First-principles data

Pt2Cu4Al9 [R3], neutral Al vacancy (site 5 of 5), 30-atom cell; r2SCAN-L; density of states within about 0.4 eV of the Fermi level: 0.203 states/eV per atom
hafnium tritelluride [P2$_1$/m, No. 11], Sn$_\text{Hf}$ center, x_Sn = 25%; rev-vdW-DF2; density of states within about 0.4 eV of the Fermi level: 0.535 states/eV per atom
Ag$_2$GeHgS$_2$Te$_2$ [Fmm2, No. 42]; PBEsol; density of states within about 0.4 eV of the Fermi level: 0.138 states/eV per atom
MoPd$_6$Zn [P4/mmm, No. 123]; LDA; density of states within about 0.4 eV of the Fermi level: 0.659 states/eV per atom
AlLa$_2$OSr [P2/m, No. 10]; r2SCAN; density of states within about 0.4 eV of the Fermi level: 0.486 states/eV per atom
C$_5$Y$_4$ [Pbam, No. 55], Zr$_\text{Y}$ center (5-fold site), 1 out of 16; rev-vdW-DF2 (remark: doubtful: the cells may differ in a second way, such as a distortion that only some of them made, so their differences needn't come from the stated change); density of states within about 0.4 eV of the Fermi level: 0.310 states/eV per atom
IrRh3 [Pmmm], neutral Ir vacancy, 32-atom cell; r2SCAN; density of states within about 0.4 eV of the Fermi level: 1.203 states/eV per atom
CoNi$_6$Pt$_7$ [C2/m, No. 12], Cu$_\text{Pt}$ center (site 1 of 4), 1 out of 21; r2SCAN; density of states within about 0.4 eV of the Fermi level: 0.908 states/eV per atom; spin polarisation near the Fermi level: -57.41 %; largest spin moment on one atom: 2.277 μB
S$_3$Zr$_2$ [C2/m, No. 12], V$_\text{S}$ (q = 0) center (site 2 of 2), 30 atoms/cell; TM; density of states within about 0.4 eV of the Fermi level: 0.403 states/eV per atom
PtSe$_{10}$Sn$_4$ [P-3m1, No. 164], Pt$_\text{Sn}$ (q = 0) center (site 1 of 2), 45 atoms/cell; rVV10; density of states within about 0.4 eV of the Fermi level: 0.182 states/eV per atom
Au$_7$Mn [I4/mmm, No. 139]; optPBE-vdW; density of states within about 0.4 eV of the Fermi level: 0.442 states/eV per atom; largest spin moment on one atom: 4.034 μB
Cu$_5$Mg [P6/mmm, No. 191]; r2SCAN+rVV10; density of states within about 0.4 eV of the Fermi level: 0.318 states/eV per atom
SrZnSi [P63/mmc], Ge substituting for Si, 1 in 8; SOGGA; density of states within about 0.4 eV of the Fermi level: 0.303 states/eV per atom
CCrHfN [P3m1, No. 156], V$_\text{C}$ (q = 0) center (site 2 of 3), 48 atoms/cell; r2SCAN+rVV10; density of states within about 0.4 eV of the Fermi level: 0.221 states/eV per atom; spin polarisation near the Fermi level: 20.65 %; net spin moment of the cell: 32.45 μB; largest spin moment on one atom: 2.554 μB
CTiV [I-4m2, No. 119]; PBEsol; density of states within about 0.4 eV of the Fermi level: 0.619 states/eV per atom
Hf$_2$P$_4$ScY [P2/m, No. 10], V$_\text{Sc}$ (q = 0) center, 32 atoms/cell; HSE06; density of states within about 0.4 eV of the Fermi level: 0.224 states/eV per atom